Computed values

1. Ca-substituted m-phase Hf0.5Zr0.5O2 (P21/c) with a Ca cation fraction of 3.12% and a compensating O-vacancy fraction of 1.56%, in-plane lattice fixed to the polar phase's (111) plane at -1% biaxial strain, most stable orientation of this phase, one Zr16Hf15CaO63 special quasirandom structure: PBEsol (remark: not checked against measurements; the monoclinic phase is strongly distorted) ΔE vs. polar Pca21 film 25.6 meV per formula unit
2. polar orthorhombic (Pca21) ZrO2 with Sc on 6.25% of the cation sites and compensating vacancies on 1.56% of the O sites, clamped to the polar phase's (001) plane at +2% biaxial strain, in its own lowest orientation, one quasi-random Zr30Sc2O63 cell: HSE06 on r2SCAN+rVV10 geometries (remark: not checked against measurements) ΔE vs. polar Pca21 film -14.4 meV per formula unit
3. polar orthorhombic (Pca21) ZrO2 with Ba on 3.12% of the cation sites and compensating vacancies on 1.56% of the O sites, clamped to the polar phase's (111) plane at -2% biaxial strain, in its own lowest orientation, one quasi-random Zr31BaO63 cell: PBEsol (remark: not checked against measurements) ΔE vs. polar Pca21 film 0.0 meV per formula unit
4. Sr-substituted m-phase HfO2 (P21/c) with a Sr cation fraction of 3.12% and a compensating O-vacancy fraction of 1.56%, in-plane lattice fixed to the polar phase's (001) plane at 0% biaxial strain, most stable orientation of this phase, one Hf31SrO63 special quasirandom structure: r2SCAN+rVV10 (remark: not checked against measurements) ΔE vs. polar Pca21 film -25.6 meV per formula unit
5. ZrO2 in the antipolar orthorhombic phase, space group Pbca (No. 61), ε_xx = ε_yy = 0% referred to the polar phase's (111) plane, this phase's own lowest-energy orientation: HSE06 on r2SCAN+rVV10 geometries (remark: not checked against measurements) ΔE vs. polar Pca21 film -6.4 meV per formula unit
6. polar Pca2₁ phase of ZrO2 with 6.25 cat.% Al and compensating vacancies on 1.56% of O sites, in-plane lattice fixed to the polar phase's (001) plane at 0% biaxial strain, most stable orientation of this phase, one Zr30Al2O63 special quasirandom structure: LDA (remark: not checked against measurements) ΔE vs. polar Pca21 film 0.0 meV per formula unit
7. monoclinic (P21/c) Hf0.5Zr0.5O2 with Ti on 6.25% of the cation sites, clamped to the polar phase's (001) plane at +3% biaxial strain, in its own lowest orientation, one quasi-random Hf15Zr15Ti2O64 cell: HSE06 on r2SCAN+rVV10 geometries (remark: not checked against measurements) ΔE vs. polar Pca21 film -115.2 meV per formula unit
8. germanium-doped tetragonal-phase ZrO2 (P42/nmc), doping level 6.25% of cation sites, in-plane lattice fixed to the polar phase's (111) plane at 0% biaxial strain, most stable orientation of this phase, one Zr30Ge2O64 special quasirandom structure: r²SCAN (remark: the same calculation in r2SCAN+rVV10 missed its lab check) ΔE vs. polar Pca21 film -12.3 meV per formula unit
9. Ge-alloyed polar Pca2₁ Hf0.5Zr0.5O2 with Ge on 6.25% of cation sites, in-plane lattice fixed to the polar phase's (001) plane at +2% biaxial strain, most stable orientation of this phase, one Hf15Zr15Ge2O64 special quasirandom structure: HSE06 on r2SCAN+rVV10 geometries (remark: not checked against measurements) ΔE vs. polar Pca21 film -13.2 meV per formula unit
10. non-polar orthorhombic (Pbcn) Hf0.5Zr0.5O2, clamped to the polar phase's (001) plane at -3% biaxial strain, in its own lowest orientation, one quasi-random Hf16Zr16O64 cell: r2SCAN+rVV10 (remark: not checked against measurements) ΔE vs. polar Pca21 film 19.2 meV per formula unit
11. Gd-substituted m-phase Hf0.5Zr0.5O2 (P21/c) with a Gd cation fraction of 6.25% and a compensating O-vacancy fraction of 1.56%, in-plane lattice fixed to the polar phase's (001) plane at 0% biaxial strain, most stable orientation of this phase, one Hf15Zr15Gd2O63 special quasirandom structure: HSE06 on r2SCAN+rVV10 geometries (remark: not checked against measurements) ΔE vs. polar Pca21 film -40.8 meV per formula unit
12. antipolar orthorhombic Pbca ZrO2 with a strontium cation fraction of 3.12% and a compensating oxygen-vacancy concentration of 1.56% of O sites, in-plane lattice fixed to the polar phase's (111) plane at -3% biaxial strain, most stable orientation of this phase, one Zr31SrO63 special quasirandom structure: PBEsol (remark: not checked against measurements) ΔE vs. polar Pca21 film -23.3 meV per formula unit
13. Ce-doped antipolar orthorhombic Pbca Hf0.5Zr0.5O2 with 6.25% of the cation sites occupied by Ce, in-plane lattice fixed to the polar phase's (001) plane at -1% biaxial strain, most stable orientation of this phase, one Hf15Zr15Ce2O64 special quasirandom structure: r2SCAN+rVV10 (remark: not checked against measurements) ΔE vs. polar Pca21 film -17.8 meV per formula unit
14. Ce-alloyed polar Pca2₁ HfO2 with Ce on 6.25% of cation sites, in-plane lattice fixed to the polar phase's (001) plane at -3% biaxial strain, most stable orientation of this phase, one Hf30Ce2O64 special quasirandom structure: r2SCAN+rVV10 (remark: not checked against measurements) ΔE vs. polar Pca21 film -64.7 meV per formula unit
15. antipolar orthorhombic Pbca ZrO2 with an yttrium cation fraction of 6.25% and a compensating oxygen-vacancy concentration of 1.56% of O sites, in-plane lattice fixed to the polar phase's (001) plane at +1% biaxial strain, most stable orientation of this phase, one Zr30Y2O63 special quasirandom structure: r²SCAN (remark: not checked against measurements) ΔE vs. polar Pca21 film -7.5 meV per formula unit
16. La-substituted m-phase Hf0.5Zr0.5O2 (P21/c) with a La cation fraction of 6.25% and a compensating O-vacancy fraction of 1.56%, in-plane lattice fixed to the polar phase's (001) plane at 0% biaxial strain, most stable orientation of this phase, one Hf15Zr15La2O63 special quasirandom structure: r2SCAN+rVV10 (remark: not checked against measurements) ΔE vs. polar Pca21 film -8.3 meV per formula unit
17. antipolar orthorhombic Pbca HfO2 with a calcium cation fraction of 3.12% and a compensating oxygen-vacancy concentration of 1.56% of O sites, in-plane lattice fixed to the polar phase's (111) plane at +3% biaxial strain, most stable orientation of this phase, one Hf31CaO63 special quasirandom structure: r2SCAN+rVV10 (remark: not checked against measurements) ΔE vs. polar Pca21 film -0.5 meV per formula unit
18. antipolar orthorhombic Pbca ZrO2 with a gadolinium cation fraction of 6.25% and a compensating oxygen-vacancy concentration of 1.56% of O sites, in-plane lattice fixed to the polar phase's (001) plane at +3% biaxial strain, most stable orientation of this phase, one Zr30Gd2O63 special quasirandom structure: r2SCAN+rVV10 (remark: not checked against measurements) ΔE vs. polar Pca21 film -23.9 meV per formula unit
19. Ba-substituted m-phase HfO2 (P21/c) with a Ba cation fraction of 3.12% and a compensating O-vacancy fraction of 1.56%, in-plane lattice fixed to the polar phase's (001) plane at +1% biaxial strain, most stable orientation of this phase, one Hf31BaO63 special quasirandom structure: HSE06 on r2SCAN+rVV10 geometries (remark: not checked against measurements) ΔE vs. polar Pca21 film -45.0 meV per formula unit
20. monoclinic HfO2 (P21/c), ε_xx = ε_yy = 0% referred to the polar phase's (101) plane, this phase's own lowest-energy orientation: r²SCAN (remark: not checked against measurements; the monoclinic phase is strongly distorted) ΔE vs. polar Pca21 film 42.4 meV per formula unit
21. Ga-substituted m-phase Hf0.5Zr0.5O2 (P21/c) with a Ga cation fraction of 6.25% and a compensating O-vacancy fraction of 1.56%, in-plane lattice fixed to the polar phase's (111) plane at +2% biaxial strain, most stable orientation of this phase, one Hf15Zr15Ga2O63 special quasirandom structure: r²SCAN (remark: not checked against measurements) ΔE vs. polar Pca21 film -1.7 meV per formula unit
22. polar orthorhombic (Pca21) ZrO2 with Ti on 6.25% of the cation sites, clamped to the polar phase's (001) plane at 0% biaxial strain, in its own lowest orientation, one quasi-random Zr30Ti2O64 cell: HSE06 on r2SCAN+rVV10 geometries (remark: not checked against measurements) ΔE vs. polar Pca21 film 0.0 meV per formula unit
23. magnesium-doped tetragonal HfO2 (space group P42/nmc) with Mg on 3.12% of its cation sites and compensating vacancies on 1.56% of its O sites, in-plane lattice fixed to the polar phase's (111) plane at +2% biaxial strain, most stable orientation of this phase, one Hf31MgO63 special quasirandom structure: HSE06 on r2SCAN+rVV10 geometries (remark: the same calculation in r2SCAN+rVV10 missed its lab check; the tetragonal cell is distorted, and is tetragonal only on average) ΔE vs. polar Pca21 film 27.1 meV per formula unit
24. Ti-doped antipolar orthorhombic Pbca HfO2 with 6.25% of the cation sites occupied by Ti, in-plane lattice fixed to the polar phase's (001) plane at -1% biaxial strain, most stable orientation of this phase, one Hf30Ti2O64 special quasirandom structure: HSE06 on r2SCAN+rVV10 geometries (remark: not checked against measurements) ΔE vs. polar Pca21 film -19.4 meV per formula unit
25. polar Pca2₁ phase of Hf0.5Zr0.5O2 with 3.12 cat.% Mg and compensating vacancies on 1.56% of O sites, in-plane lattice fixed to the polar phase's (001) plane at -3% biaxial strain, most stable orientation of this phase, one Zr16Hf15MgO63 special quasirandom structure: LDA (remark: not checked against measurements) ΔE vs. polar Pca21 film -61.8 meV per formula unit
26. Mg-substituted m-phase ZrO2 (P21/c) with a Mg cation fraction of 3.12% and a compensating O-vacancy fraction of 1.56%, in-plane lattice fixed to the polar phase's (111) plane at +3% biaxial strain, most stable orientation of this phase, one Zr31MgO63 special quasirandom structure: HSE06 on r2SCAN+rVV10 geometries (remark: not checked against measurements; the polar phase is strongly distorted) ΔE vs. polar Pca21 film -50.2 meV per formula unit
27. antipolar orthorhombic Pbca Hf0.5Zr0.5O2 with a scandium cation fraction of 6.25% and a compensating oxygen-vacancy concentration of 1.56% of O sites, in-plane lattice fixed to the polar phase's (001) plane at +2% biaxial strain, most stable orientation of this phase, one Hf15Zr15Sc2O63 special quasirandom structure: r²SCAN (remark: not checked against measurements) ΔE vs. polar Pca21 film -17.8 meV per formula unit
28. Ce-doped monoclinic ZrO2 (P21/c) with 6.25% of cation sites substituted, in-plane lattice fixed to the polar phase's (111) plane at +2% biaxial strain, most stable orientation of this phase, one Zr30Ce2O64 special quasirandom structure: HSE06 on r2SCAN+rVV10 geometries (remark: not checked against measurements) ΔE vs. polar Pca21 film -8.6 meV per formula unit
29. antipolar orthorhombic Pbca Hf0.5Zr0.5O2 with an yttrium cation fraction of 6.25% and a compensating oxygen-vacancy concentration of 1.56% of O sites, in-plane lattice fixed to the polar phase's (111) plane at -3% biaxial strain, most stable orientation of this phase, one Hf15Zr15Y2O63 special quasirandom structure: HSE06 on r2SCAN+rVV10 geometries (remark: not checked against measurements) ΔE vs. polar Pca21 film -5.5 meV per formula unit
30. silicon-doped tetragonal-phase ZrO2 (P42/nmc), doping level 6.25% of cation sites, in-plane lattice fixed to the polar phase's (001) plane at -3% biaxial strain, most stable orientation of this phase, one Zr30Si2O64 special quasirandom structure: LDA (remark: the same calculation in r2SCAN+rVV10 missed its lab check; the tetragonal cell is distorted, and is tetragonal only on average) ΔE vs. polar Pca21 film -73.5 meV per formula unit
31. silicon-doped tetragonal-phase Hf0.5Zr0.5O2 (P42/nmc), doping level 6.25% of cation sites, in-plane lattice fixed to the polar phase's (001) plane at -3% biaxial strain, most stable orientation of this phase, one Hf15Zr15Si2O64 special quasirandom structure: PBEsol (remark: the same calculation in r2SCAN+rVV10 missed its lab check; the tetragonal cell is distorted, and is tetragonal only on average) ΔE vs. polar Pca21 film -48.2 meV per formula unit